Formula  Symmetry  System  Method  Remark  Result
TlScS2  P63/mmc  -  r2SCAN+rVV10  -  magnetization M 0.00 μB/atom
HgTi(AsO4)2  C2/m  -  r2SCAN+rVV10  -  magnetization M 0.00 μB/atom
MoS2–WS2 alloy (30% WS2) doped with Nb to 10^20.7 cm⁻³, grown at 800 °C, anion share 0.75 and a hydrogen partial pressure of 10^−4 bar, with a post-growth anneal at 675 °C  -  -  Ours   (r2SCAN)  hydrogen from H2 or its compound with the anion, whichever gives it the lower chemical potential; in holes, at the solubility limit  log10 of the doping limit in cm⁻³ 20.65
La2NSe  R-3m  -  r2SCAN  -  magnetization M 0.00 μB/atom
Os2TiSi  Fm-3m  -  r2SCAN  -  magnetization M 0.00 μB/atom
HfO2: monoclinic HfO2 with 1 F and 2 H added, in charge state +1, structure b6d353  -  -  Ours   (PBEsol)  -  E_rel (start = 0) -0.47 eV
Si: the Si(001) surface with 1 Ge and 3 H added, structure 0dba20  -  -  Ours   (PBEsol)  -  E_rel (start = 0) -0.32 eV
PbMgI4  C2/m  -  an optimally tuned hybrid (PBE-based)  -  short-range HFX fraction αSR (tuned) 40.3 %; quadratic spread of the Wannier function used to tune the functional 3.54 Å²
Sr2SiSe4  Pnma  -  r2SCAN+rVV10  -  ρ_calc 3.93 g/cm³; E_hull (compound itself excluded from the hull) 40 meV per atom; E_coh 4.37 eV atom⁻¹
CsNi4H2Se2  Cmmm  (010) slab, alternative termination, non-spin-polarized  PBE  -  surface energy per unit area 0.53 J m-2
YNiIn  P-62m  hydrogen interstitial (H_i)  r2SCAN  -  H–host binding energy for a single guest atom 0.84 eV; volume change on inserting one H atom 2.0 Å³; net spin moment change of the simulation cell after inserting one hydrogen atom 0.00 μ_B
LuOsSi  Pnma  -  r2SCAN  -  magnetization M 0.00 μB/atom
LiMgHf2Sb2  P-4m2  -  PBE  -  ρ_calc 8.26 g/cm³; E_hull (compound itself excluded from the hull) 170 meV per atom; E_coh 3.89 eV atom⁻¹; electronic density of states at the Fermi level N(EF) 0.62 per eV per atom
Ti3Nb2Si3  P63/mcm  -  r2SCAN  -  ρ_calc 5.36 g/cm³; E_hull (compound itself excluded from the hull) 80 meV per atom; E_coh 5.84 eV atom⁻¹; electronic density of states at the Fermi level N(EF) 0.68 per eV per atom
PuHfNi2  Amm2  -  r2SCAN  -  ρ_calc 12.83 g/cm³; E_hull (compound itself excluded from the hull) 87 meV per atom; E_coh 5.02 eV atom⁻¹; electronic density of states at the Fermi level N(EF) 0.73 per eV per atom
ZrCo2Si2  I4/mmm  (001) slab  r2SCAN  on the Zr side of (001), nearest to Zr  r2SCAN dissociative adsorption energy of CH4 (adjacent fragments) -0.14 eV